At the r²SCAN+SOC level, holes in Ga2Se3 (I41md) shows a highest power factor over relaxation time (300 K) of 7.5 ×10¹⁰ W/(m K² s), a highest power factor over relaxation time (600 K) of 22 ×10¹⁰ W/(m K² s) and a highest power factor over relaxation time (900 K) of 34 ×10¹⁰ W/(m K² s).